Calculations on rock-salt magnesium monoxide ((110) in-plane biaxial strain of +3.6%, no out-of-plane cell relaxation) with vdW-DF-cx yield a theoretical band gap of 3.71 eV. Experiment gives unstrained MgO (Fm-3m) a band gap of 7.83 eV.

With MACE-MPA-0 (machine-learned potential), we obtain for Sc2GaAl3 (R-3m) a shear modulus (Hill average) of 65.85 GPa, a Young's modulus (Hill average) of 161.1 GPa, an elastic constant C11 of 181.1 GPa, an elastic constant C12 of 50.67 GPa, an elastic constant C13 of 55.34 GPa and an elastic constant C33 of 189.9 GPa.

Calculations on cubic KLaSi2O6 (Fm-3m) with DFT (PBEsol) yield an energy of formation of -2.73 eV/atom.

With PBEsol0, we obtain for rhombohedral RbCrS2 (R3m) ((10-10)-plane biaxial strain: -2%) a net moment of 0.75 μB/atom.